At the r2SCAN with semicore states level, an O atom (bonded to 1 Ga and 3 Zn at 1.82 to 2.08 Å) in amorphous In-Ga-Zn oxide (In:Ga:Zn = 1:1:4) (defect-free, quenched sample 5) (remark: such values missed their lab check; a learned potential made the glass) shows a quadrupole coupling C_Q of ¹⁷O of -2.54 MHz.

According to harmonic transition-state theory on rev-vdW-DF2, the reaction ZrBr* + H* → Zr* + HBr* on Al-terminated D023-ZrAl3(110) (remark: this method missed its lab check on barriers; a lower minimum lies just before the saddle) has a log10 of the forward rate constant in s⁻¹ (200 °C, per site at unit coverages) of -14.4, a log10 of the forward rate constant in s⁻¹ (300 °C, per site at unit coverages) of -9.5 and a log10 of the forward rate constant in s⁻¹ (400 °C, per site at unit coverages) of -6.1.

At the binary-encounter-Bethe (BEB) theory on G0W0 levels//ωB97X-D3(BJ) level, gaseous c-C4F7 (name: heptafluorocyclobutyl radical) (remark: not checked against measurements) shows a total electron-impact ionization cross section at 12 eV of 0.0405 Å², a total electron-impact ionization cross section at 15 eV of 0.273 Å², a total electron-impact ionization cross section at 20 eV of 1.63 Å², a total electron-impact ionization cross section at 30 eV of 5.73 Å², a total electron-impact ionization cross section at 50 eV of 10.6 Å² and a total electron-impact ionization cross section at 70 eV of 12.8 Å².

According to r2SCAN+rVV10, a slab model of the orthorhombic Pca21 HfO2 (001) surface (free-standing, 6 cation layers) (polar axis c, 1×2 cell, with 2 × (OH⁻ added on the positive face and H⁺ added on the negative face), doped with 2 N for O and 1 O vacancy per 52 Å² cell, dopants in the middle layers) (remark: not checked against measurements; the doped film is only metastable) has a mean number of cations bound to N of 3.5, a mean bond length of N of 2.100 Å, a mean Bader charge of N of -1.67 e, a shortest distance from N to N of 4.20 Å, a shortest distance from N to O vacancy of 3.52 Å and a mean change in the bond vectors far from the dopants of 0.06 Å.

At the r2SCAN+rVV10 level, the reaction HCl(g) → Cl(surface) + 1/2 H2(g) on clean Au(111) surface after uptake of 13.7 Cl atoms/nm² (0.87 nm² slab cell) (remark: this method missed its lab check; a rebuilt layer, which a real surface needn't reach) shows a mean reaction energy (from zero up to this coverage) of 0.07 eV.

At the r2SCAN+rVV10//rev-vdW-DF2 level, IrF6* + Si* → IrF5* + SiF* on Ir(211) predosed to 3.7 Si per nm² (slab cell with a surface area of 1.09 nm²) (remark: the same calculation in rev-vdW-DF2 missed its lab check on clean surfaces' barriers; it may split as it lands; only an estimate, as no saddle converged) shows an activation barrier from the separately adsorbed reactants of 0.70 eV.

According to r2SCAN+rVV10, the reaction O-Fe(C5H5)* + H2S → O-Fe(SH)* + CpH (co-reactant's ligand exchange; following O-H* + FeCp2 → O-Fe(C5H5)* + CpH; the grafted Fe is bonded to one O and one OH of the surface) on α-cristobalite SiO2(101) with 4.9 single silanols per nm² (1.63 nm² cell) has a length of the new Fe-S bond in the product of 2.23 Å.

At the r2SCAN + T-matrix and Boltzmann transport level, Pd on Ga's site in wurtzite GaN (space group P63mc) (neutral, 3 unpaired electrons, 1e20 defects/cm³) (remark: this method missed its lab check; leaves out scattering by the defect's spin or reorientation) shows a lattice thermal conductivity at 300 K (perpendicular to c) of 122 W/(m K) and a lattice thermal conductivity at 300 K (along c) of 123 W/(m K).

At the DFT (PBEsol) level, a sheet of NbOI2-type TaOBrI, Br side up and I side down (polar input structure, geometry optimized) (remark: not checked against measurements; it has no polar well) shows a lattice constant along the metal-oxygen chain axis of 3.853 Å, a lattice constant along the halogen-bridged axis of 7.183 Å, a thickness between its outer atomic planes of 4.39 Å, a metal dimerization (long minus short metal-metal distance across the halogen bridges) of 1.149 Å and an electrostatic potential step (vacuum above minus below) of -0.559 V.

According to RPBE//rev-vdW-DF2, the reaction Ru(PhEt)(chd)* → Ru(cyclo[C(CH2CH2)CHCHCHCHCH])(chd)* + H* on Ru(10-15) precovered with 11.8 H per nm² (1.69 nm² cell, PhEt: ethylbenzene, chd: 1,3-cyclohexadiene) (remark: an adsorbate's ring lies on the surface, and has nearly left its metal) has an activation barrier from the adsorbed reactant of 1.09 eV.

At the r2SCAN meta-GGA level, cubic NTi (space group Fm-3m) (stretched along [221], otherwise unconstrained) (remark: past the first instability in r2SCAN) shows a transverse strain (along [1-10], at 12.5% tensile strain) of -2.7 %.

According to PBEsol on HSE06 geometries, substitutional antimony on the lanthanum site (Sb_La) in A-type La2O3 (charge -1, spin 1/2, about Cs symmetry, nucleus: La with 7 O at 2.34 to 2.77 Å, 4.03 Å from the atom with the most spin, mean of 2 alike) (remark: this charge is never the stable one) has a net spin on the atom (in its Voronoi cell) of 0.010 electrons.